Simulation summary

Q: What does r2SCAN meta-GGA give for orthorhombic Al₁₂RuMn in Amm2 (remark: metallic, and in good metals electrons carry most of the heat)?
A: The transverse speed of sound is 4.26 km/s, the mean sound velocity vm is 4.72 km/s, the Debye temperature is 566 K and the minimum lattice thermal conductivity is 1.4 W m-1 K-1.